{"formula": "Co₄Ir₂MoW", "sg": "Amm2, no. 38", "xc": "r2SCAN", "electronic density of states near the Fermi level (within about 0.2 eV) [states/eV per atom]": 0.487, "spin polarisation in the vicinity of the Fermi level [%]": 15.16, "largest local spin magnetic moment μ_spin [Bohr magnetons]": 1.275}
{"formula": "PdFe₂Ti₃", "sg": "P4/mmm, no. 123", "xc": "EAM (force field)", "Hill-averaged shear modulus GH [GPa]": 38.84, "Hill Young's modulus EH [GPa]": 106.5, "elastic stiffness constant C11 [GPa]": 165.4, "elastic stiffness constant C12 [GPa]": 117.0, "elastic stiffness constant C13 [GPa]": 131.9, "elastic stiffness constant C33 [GPa]": 140.6}
{"formula": "BaRbP", "sg": "F4̄3m, no. 216", "xc": "PET-OMAD-S (machine-learned potential)", "lowest zone-center optical phonon frequency (negative if imaginary) [cm^-1]": 92.23}
{"formula": "Pd₂Ge₃", "sg": "P6₃/mmc, no. 194", "xc": "MS0", "ΔHf [eV/atom]": -0.39}
{"formula": "Ti₆C", "sg": "P3̄1m, no. 162", "xc": "r2SCAN", "density [g/cc]": 4.488, "average nearest-neighbor distance [Å]": 2.104, "a-axis length [Å]": 5.148, "c [Å]": 4.825, "mean first-shell distance at the Ti site [Å]": 2.104}
{"formula": "Ba3Bi2N7", "sg": "I4/mmm", "xc": "mBEEF", "electronic density of states near the Fermi level (within about 0.4 eV) [states/eV per atom]": 1.082}
{"formula": "GeS₂", "sg": "P4₂/nmc, no. 137", "case": "at 3 GPa", "xc": "PBEsol+D3(BJ)", "calculated Eg^dir [eV]": 1.121}
{"formula": "PtMn", "sg": "Pmma, no. 51", "xc": "r2SCAN", "net magnetization [Bohr magnetons per atom]": 0.00}
{"formula": "AuCl₃", "sg": "P2₁/c, no. 14", "case": "at 8 GPa", "xc": "TM", "conduction-band effective mass [m₀]": 1.42}
{"formula": "CSi₄", "sg": "I4̄m2, no. 119", "xc": "rev-vdW-DF2", "electronic density of states near the Fermi level (within about 0.2 eV) [states/eV per atom]": 0.080}
{"formula": "AlAu₂Mn", "sg": "Pmmm, no. 47", "case": "on the lattice of MnAu2Ga", "xc": "HSE06", "electronic density of states near the Fermi level (within about 0.4 eV) [states/eV per atom]": 0.286, "largest local spin magnetic moment μ_spin [Bohr magnetons]": 4.370}
{"formula": "Ga₅FeTa", "sg": "P4/mmm, no. 123", "case": "-1.5% biaxial strain in the (001) plane", "xc": "r2SCAN", "a-axis length [Å]": 3.977, "c [Å]": 6.604, "density [g/cc]": 9.306, "average nearest-neighbor distance [Å]": 2.503, "shortest Ta–neighbor distance in the first coordination shell [Å]": 2.812, "maximum first-shell bond length around tantalum [Å]": 2.817}